DFT results

When the (010) surface of In2GaAsSb2 (space group Imm2) (6.6 Å film) is calculated with DFT-PBEsol, the work function φ is 4.6 eV.